At the DFT-PBEsol level, Al3BP4 [Pmm2] shows a lowest optical phonon frequency at Γ (imaginary shown as negative) of 114.1 cm⁻¹, an average lattice thermal conductivity at 300 K of 44.84 W/(m·K) and an isotopically pure lattice thermal conductivity κ_pure at 300 K, averaged over x, y and z of 45.01 W/(m·K).
At the DFT-r2SCAN level, O₄Sc₂Zn [No. 160] (external pressure of 12 GPa) shows a lowest optical phonon frequency at Γ (imaginary shown as negative) of 93.73 cm⁻¹, an average lattice thermal conductivity at 300 K of 6.993 W/(m·K), a c-axis lattice thermal conductivity at 300 K of 5.354 W/(m·K) and an isotopically pure lattice thermal conductivity κ_pure at 300 K, averaged over x, y and z of 7.055 W/(m·K).
At the DFT-PBEsol level, IrPd [No. 187] shows a lowest optical phonon frequency at Γ (imaginary shown as negative) of 116.7 cm⁻¹, a phonon-limited in-plane resistivity ρ_ab at 300 K of 21.59 μΩ-cm, a c-axis electron-phonon resistivity at 300 K of 17.99 μΩ-cm, an electron-phonon coupling strength λ of 0.629 and an electron mean free path (EMFP) at 300 K of 3.045 nm.
According to MACE-MPA-0 (machine-learned potential), INaO₆Pt [No. 149] has a lowest optical phonon frequency at Γ (imaginary shown as negative) of 131.1 cm⁻¹.